Calculations on YInSe3 [R3m] with r2SCAN yield an optical dielectric constant of 6.92. Calculations on ilmenite-type magnesium metagermanate with r2SCAN yield an optical dielectric constant of 3.38, a wavenumber of the lowest optical phonon at the Γ point of 204 cm^-1, a highest Γ-point phonon frequency including LO–TO splitting of 758 cm^-1 and a mean polar phonon frequency of 381 cm^-1. Calculations on Mg5VO6 [C2/m] with HSE06, on the structure from r²SCAN+U yield an optical dielectric constant of 3.25. With r²SCANh, we obtain for La4Sb2O9 [P1] an optical dielectric constant of 3.63, a wavenumber of the lowest optical phonon at the Γ point of 48 cm^-1 and a highest Γ-point phonon frequency including LO–TO splitting of 709 cm^-1.